First-principles data

At the r2SCAN level, the (11-20) surface of ZnGa10O16 in R3m shows a surface formation energy of 1.41 J/m2.